{"formula": "a Ga dangling bond (backed by three As) near the interface of HfO2 on GaAs(110)", "case": "1.0 Å into the GaAs from interface 2, the lower (110) face of GaAs against HfO2, total charge 0, reaction: Ga• + NH3 → Ga-NH2 + H", "xc": "r2SCAN+rVV10", "remark": "one path at one site in one model; the released atom ends up bonded, not free; not checked against measurements", "saddle-point energy relative to the neutral dangling bond and NH3 at infinite separation [eV]": 0.70, "energy of the reaction-path end point relative to the neutral dangling bond and NH3 at infinite separation [eV]": -0.24}
{"formula": "germanium dangling bond with two Si back-bonds and one Ge back-bond near the SiO2/Si0.25Ge0.75(001) interface, Si0.25Ge0.75 relaxed", "case": "1.4 Å into the Si0.25Ge0.75 from interface 1, total charge 0, reaction: Ge• + NH3 → Ge-NH2 + H", "xc": "r2SCAN+rVV10", "remark": "one path at one site in one model; the released atom ends up bonded, not free; an end point may not be fully relaxed; not checked against measurements", "saddle-point energy relative to the neutral dangling bond and NH3 at infinite separation [eV]": 1.43}
{"formula": "In DB (neighbors: 2 P, 1 O) near the Al2O3/InP(001) interface (In-terminated InP)", "case": "0.4 Å into the InP from interface 2, the lower cation-terminated (001) face of InP against Al2O3, total charge 0, reaction: In• + NH3 → In-NH2 + H", "xc": "r2SCAN meta-GGA", "remark": "one path at one site in one model; the released atom ends up bonded, not free; not checked against measurements", "saddle-point energy relative to the neutral dangling bond and NH3 at infinite separation [eV]": 1.24, "energy of the reaction-path end point relative to the neutral dangling bond and NH3 at infinite separation [eV]": 0.49}
{"formula": "Si dangling bond back-bonded to three O atoms near the interface of SiO2 on Si0.5Ge0.5(001) strained to Si", "case": "3.6 Å into the amorphous SiO2 from interface 2, total charge 0, reaction: Si• + NH3 → Si-NH2 + H", "xc": "r2SCAN+rVV10", "remark": "one path at one site in one model; the bonds that change differ from those named; an end point may not be fully relaxed; more than one step, with one saddle converged; not checked against measurements", "saddle-point energy relative to the neutral dangling bond and NH3 at infinite separation [eV]": -0.32}